Calculations on one He atom in a-La2Si2O7 (at one cell's lowest site, centred 2.72 Å from the nearest atom of the undisturbed glass, closest contact He to O 2.74 Å) with rev-vdW-DF2 on r2SCAN+rVV10 geometries (remark: not checked against measurements; a learned potential made the glass) yield a ΔE_sol (free gas → dissolved state, negative if exothermic) of 0.00 eV.
With HSE06 on r2SCAN geometries, we obtain for a Zn atom (with a share of the trapped electrons; neighbours O at 1.96, 1.96 and 2.13 Å; nearest metal In at 2.61 Å; 4.0 Å from the defect) at interstitial H (charge -1; as a hydroxyl; nearest metals Zn at 2.3 Å, Zn at 2.3 Å, Zn at 2.5 Å, Zn at 2.5 Å and In at 2.6 Å) in In-Zn-O in the amorphous phase (In:Zn at. ratio 1:5) (remark: such values missed their lab check; a learned potential made the glass; it may ionize in a larger cell; metals trap two of the electrons, and in HSE06 such forms are almost never as stable as charge +1) an electric quadrupole interaction constant C_Q(⁶⁷Zn) of 18.2 MHz and an electric field gradient asymmetry parameter of 0.62.
With DD-PBE0, we obtain for one added water molecule (whole or as two hydroxyls) in amorphous In-Ga-Zn oxide (In:Ga:Zn = 1:4:1) (at a site beside a void where it rests at charge 0 as two hydroxyls, with O bonded to Zn at 2.01 Å, Zn at 2.08 Å, In at 2.17 Å, and O bonded to Ga at 1.98 Å, Ga at 1.98 Å) (remark: a learned potential made the glass; not checked against measurements, and a related check on crystals missed; one site in one model) an E_2OH − E_molecule of -0.14 eV.
With transition-state theory on HSE06-D3(BJ)//r2SCAN+rVV10, we obtain for the reaction CH3* + H* → CH4(g) (recombinative desorption) at two bonded surface atoms (Ga-CH3 and As-H) on otherwise clean GaAs(110) at ε_∥ = +1.5% (1.39 nm² cell) (remark: r2SCAN+rVV10 missed its lab check on barriers; a higher saddle may lie on the way) a log k (base 10, s⁻¹), 400 °C of 1.2, a log k (base 10, s⁻¹), 550 °C of 3.3 and a log k (base 10, s⁻¹), 700 °C of 4.9.